crystal & symmetry & system & theory & remark & result \\
\hline
SiC (silicon carbide) & F-43m & Ti on Si's site at the Si core of the Lomer edge dislocation, Burgers vector 1/2⟨110⟩, line along ⟨110⟩, glide plane (001), core structure: 5/7 ring, one defect per 12.3 Å of line & HSE06 on r2SCAN geometries & the same calculation in r2SCAN missed its lab check in Si; the crystal between the cell's cores is strongly sheared & dislocation binding energy of the defect with charge 0, positive if attractive 1.27 eV \\
Si (silicon) & Fd-3m & Al on Si's site at the perfect screw dislocation, Burgers vector 1/2⟨110⟩, line along ⟨110⟩, core structure: glide set, reconstructed with a double period, one defect per 15.4 Å of line & HSE06 on r2SCAN geometries & the same calculation in r2SCAN missed its lab check & dislocation binding energy of the defect with charge -1, positive if attractive 0.36 eV \\